DFT results

LAK on r2SCAN geometries run on InGaZnO₄ in a low-density amorphous state at 5.24 g/cm³, Zn atom (bonded to 4 O; 2.06 Å from the defect) at an O vacancy (charge 0; the missing O was bonded to 1 Ga and 2 Zn; nearest metals Ga at 1.6 Å, Zn at 1.7 Å, Zn at 2.1 Å, Zn at 2.9 Å and Ga at 3.0 Å) (remark: such values missed their lab check; a learned potential made the glass; includes a lasting rearrangement of the glass) finished: C_Q(⁶⁷Zn) = -21.0 MHz